Simulation summary

When Tc on Al's site in alpha-Al2O3 (space group R-3c) (charge +2, spin 1, about C1 symmetry, nucleus: O with 3 Al at 1.88 to 2.04 Å and 1 Tc at 1.93 Å, 1.93 Å from the atom with the most spin) is calculated with r2SCAN on HSE06 geometries, the ¹⁷O quadrupole coupling constant is -2.82 MHz and the Voronoi atomic spin population ρ is 0.131 electrons.
We ran r2SCAN on HSE06 geometries on Zr on Hf's site next to interstitial Cu in monoclinic HfO2 (space group P21/c) (charge +2, spin 1/2, about C1 symmetry, nucleus: O with 1 Cu at 1.90 Å and 3 Hf at 2.14 to 2.20 Å, 1.9 Å from the atom with the most spin, the lower in isotropic coupling's size of 2 such) and found that its ¹⁷O quadrupole coupling constant is -3.52 MHz and its Voronoi atomic spin population ρ is 0.105 electrons.